Calculations on the reaction HfCl4 → HfCl3* + Cl* at a full inhibitor layer of 1,2-ethanedithiol (bound by ethanedithiol → C2H4* + 2 S* + H2; 2.0 per nm²) on clean (110) surface of tungsten (1.48 nm² cell) with optB88-vdW//r2SCAN+rVV10 (remark: not checked against measurements; the inhibitors move aside, over an unknown barrier) yield a ΔE, separated reactants → adsorbed products of -0.92 eV.